Computed values

tetragonal HfCoAl<sub>2</sub> (space group P4/mmm, no. 123), Ti dopant on a Hf site (Ti<sub>Hf</sub>), 1 out of 8; PBEsol+SOC (remark: doubtful); net spin magnetisation per cell: 2.979 μB
kesterite-type Cu<sub>2</sub>ZnSnS<sub>4</sub>; PBEsol; calculated HOMO-LUMO energy gap ΔE<sub>HL</sub>: 0.109 eV
trigonal ZrNi<sub>8</sub>Zn<sub>3</sub> (space group P3m1, no. 156); LDA; electronic DOS in a window of about ±0.4 eV centered on the Fermi energy: 1.002 states/eV per atom
Pb3O4 (space group Pbam), Ir substituting for Pb (site 1 of 2), 1 in 12; HLE16; calculated largest spacing between adjacent energy levels near the Fermi level: 0.333 eV; calculated HOMO-LUMO energy gap ΔE<sub>HL</sub>: 0.000 eV; vs measured: undoped Pb3O4 (red lead, P42/mbc): band gap = 2.14 eV
trigonal Pb<sub>2</sub>CdSTe<sub>2</sub>(11-20) surface (space group P-3m1, no. 164), film thickness 13.0 Å; r2SCAN+rVV10 (remark: doubtful: the cells may differ in a second way, such as a distortion that only some of them made, so their differences needn't come from the stated change); EA: 4.0 eV
hexagonal SnAs(10-10) surface (space group P6<sub>3</sub>/mmc, no. 194), film thickness 3.4 Å; HISS (remark: doubtful); E<sub>vac</sub> − E<sub>F</sub>: 4.8 eV
CrB2 (space group R-3m), (11-20) surface, 4.3 Å film; HSE06; calculated band gap E<sub>g</sub>: 0.0 eV; vs measured: bulk CrB2 (P6/mmm): band gap = 0 eV (a metal, no gap)
orthorhombic V<sub>4</sub>MoCr<sub>3</sub> (space group Pmmm, no. 47), Fe dopant on a Cr site (Fe<sub>Cr</sub>) (14-fold site), 1 out of 12; r²SCAN; electronic DOS in a window of about ±0.4 eV centered on the Fermi energy: 0.860 states/eV per atom
A15 Ta<sub>3</sub>Pt; PBEsol; electronic DOS in a window of about ±0.4 eV centered on the Fermi energy: 0.994 states/eV per atom
In3GaV4O16 (space group C2); HSE06; calculated density: 5.685 g cm⁻³; mean nearest-neighbor separation: 1.813 Å; lattice parameter along the a axis: 9.304 Å; length of lattice vector b: 11.24 Å; c: 6.641 Å; interaxial angle β in the conventional cell: 132.7 °
trigonal Zr<sub>3</sub>NbGa<sub>2</sub>C<sub>2</sub> (space group P3m1, no. 156); PET-OMAD-S (machine-learned potential); Hill shear modulus: 84.01 GPa; VRH Young's modulus: 207.9 GPa; elastic stiffness c11: 241.5 GPa; elastic stiffness c12: 74.42 GPa; elastic stiffness c13: 85.15 GPa; elastic stiffness c33: 216.2 GPa
triclinic ordered Hf<sub>0.25</sub>Ti<sub>0.25</sub>Zr<sub>0.5</sub>Se<sub>0.5</sub>Te<sub>1.5</sub> (space group P1, no. 1); r²SCAN (remark: doubtful: it includes the strain energy of another functional's geometry); enthalpy of mixing ΔH<sub>mix</sub> from the Cm end members HfZrSeTe<sub>3</sub> and TiZrSeTe<sub>3</sub>: 2.897 meV atom⁻¹
tetragonal Zr<sub>4</sub>MoIr<sub>3</sub> (space group I4/mmm, no. 139), neutral Zr monovacancy (V<sub>Zr</sub>), 32-atom supercell, elemental reference states; PBEsol (remark: doubtful); formation energy E<sub>f</sub>: 3.9 eV
tetragonal MgWPd<sub>6</sub> (space group P4/mmm, no. 123), neutral Pd on the W site (Pd<sub>W</sub>), 32-atom supercell, elemental reference states; r2SCAN+D3(BJ) (remark: doubtful: it includes the strain energy of another functional's geometry); formation energy E<sub>f</sub>: -0.1 eV
monoclinic LaRhSi<sub>2</sub>(100) surface (space group P2<sub>1</sub>/m, no. 11), film thickness 8.8 Å; r²SCAN; mean nearest-neighbor separation: 2.559 Å; z<sub>max</sub> − z<sub>min</sub> of the slab's atomic positions: 7.707 Å; minimum nearest-neighbour distance: 2.287 Å
SnZnS<sub>2</sub>, Cu dopant on a Zn site (Cu<sub>Zn</sub>) in a sheet, 1 out of 8; AM05; energy of substitution: 1.5 eV